NaCl-type CaS, +1% uniaxial deformation along [001] | WC (remark: doubtful) | conduction-band effective mass: 0.40 m_e
MgCN2 [R-3m, rhombohedral], (0001) in-plane biaxial strain of +2.4% | DFT-PBEsol | conduction-band effective mass: 0.95 m_e
calcium magnesium antimonide (CaMg2Sb2) [P-3m1, trigonal] | DFT (LDA) | conduction-band effective mass: 0.29 m_e
zinc selenide (ZnSe) | PBE+SOC | conduction-band effective mass: 0.09 m_e; vs measured: electron mass = 0.14 m_e (298 K)
Al3P2Sb [I-4m2, tetragonal] | PW91+SOC (remark: doubtful) | conduction-band effective mass: 0.34 m_e
rock-salt SrTe, under an applied pressure of 2 GPa | DFT-PBE | conduction-band effective mass: 0.34 m_e
lithium zinc phosphide (LiZnP) [F-43m, cubic] | DFT-PBEsol | conduction-band effective mass: 0.31 m_e
BeMoO4 [F-43m] | DFT (LDA) | conduction-band effective mass: 3.47 m_e
gallium aluminum nitride (GaAl2N3) [I4/mmm, tetragonal], +3% [100] uniaxial strain, lateral dimensions fixed | revTPSS (remark: doubtful) | conduction-band effective mass: 0.35 m_e
magnesium zinc oxide (Mg3ZnO4) [Pm-3m, cubic], (001) in-plane biaxial strain of -2% | DFT-r2SCAN | conduction-band effective mass: 0.31 m_e
Al2PAs [P3m1], +2.4% biaxial strain in the (11-20) plane | DFT-PBEsol | conduction-band effective mass: 0.32 m_e
LiNCO [R3m] | DFT-PBE | conduction-band effective mass: 0.70 m_e